Simulation summary

- gaseous Rh(EtCp)(CO)⁻, anion of: carbonyl(ethylcyclopentadienyl)rhodium: ωB97M-V//ωB97X-D3(BJ) spin multiplicity of the ground state 2
- gaseous Se2, name: diselenium: ωB97M-V//ωB97X-D3(BJ) spin multiplicity of the ground state 3